{"formula": "Pb2HgSSe2", "sg": "P3m1", "xc": "SevenNet-0 (machine-learned potential)", "G_VRH [GPa]": 3.74, "Young's modulus E in the Hill approximation [GPa]": 10.74, "elastic stiffness coefficient c11 [GPa]": 32.33, "elastic stiffness coefficient c12 [GPa]": 22.16, "elastic stiffness coefficient c13 [GPa]": 24.37, "elastic stiffness coefficient c33 [GPa]": 44.86}
{"formula": "LiRhS2", "sg": "P-3m1, No. 164", "case": "shear strain of +4.5% between the [0001] and [1-100] directions", "xc": "HSE06", "computed band gap Eg [eV]": 1.82}
{"formula": "Hf3VSi4", "sg": "Pmmm, No. 47", "xc": "PBEsol", "mean atomic volume [Å^3/atom]": 16.0}
{"formula": "Sr2Mg2Zn3AgSi4", "sg": "Cm", "xc": "PBEsol", "ΔHf [eV atom⁻¹]": -0.27}